Task: estimate the hybrid DFT (HSE06) result for Pt2HgSn4 [R-3m].
Answer: computed electronic band gap 0.00 eV

Task: estimate the hybrid DFT (HSE06) result for triclinic AlGaCdSe$_2$TeS [#1] (keeping the MgGaAlSe$_2$TeS lattice).
Answer: computed electronic band gap 2.44 eV

Q: What does r2SCAN+D3(BJ) give for monoclinic C$_2$F$_6$Se [#11] (at 3 GPa)?
A: The computed electronic band gap is 3.27 eV.

Task: estimate the hybrid DFT (HSE06) result for rhombohedral HfSeCl$_2$ [#160].
Answer: computed electronic band gap 2.39 eV

Q: What does DFT-PBEsol give for tetragonal ZnCu$_3$Ni$_4$ [#139] (-0.8% isotropic strain within the (100) plane)?
A: The computed electronic band gap is 0.00 eV.

Q: What does hybrid DFT (HSE06) give for triclinic AlGa$_6$BN$_4$As$_4$ [#1] (+3% isotropic strain within the (001) plane)?
A: The computed electronic band gap is 0.00 eV.

Q: What does TPSSh give for trigonal ZnPb$_5$SeTe$_5$ [#156]?
A: The computed electronic band gap is 1.01 eV.

Q: What does HSE06+D3(BJ) give for monoclinic C$_8$H$_{12}$ [#15] (at 4 GPa)?
A: The computed electronic band gap is 7.30 eV.